PBEsol predicts that Si: the Si(001) surface with 1 Ge, 4 O and 1 H added, and 1 Si removed, structure 5a549b has an energy referenced to the starting point of -4.77 eV.